First-principles data

Formula; Case; Theory; net unpaired spin on all aluminum atoms combined [electrons]; net unpaired spin on all carbon atoms combined [electrons]; net unpaired spin on all gallium atoms combined [electrons]; net unpaired spin on all oxygen atoms combined [electrons]
corundum (alumina); substitutional C on the O site paired with substitutional Ga on the Al site (CO–GaAl), q = -1, S = 1/2, approximately C1 symmetry; DD-PBE0 on HSE06 geometries; 0.09; 0.74; 0.02; 0.16